Computed values

HSE03 predicts that a freestanding sheet of AgP2VSe6 (C2) (1-layer slab) (remark: doubtful: this k-mesh is coarse for a metal) has an electron affinity of 4.66 eV. r²SCAN predicts that a (11-20)-oriented surface of In2GaPAs2 (P3m1) (4.2 Å thick) has an electron affinity of 3.62 eV. LDA gives a sheet of In3GaSe4 (Pm) (1 layer) (remark: doubtful) an electron affinity of 4.79 eV. RPBE predicts that a (001)-oriented surface of γ-LiAlO2 (11.0 Å thick) has an electron affinity of 2.20 eV.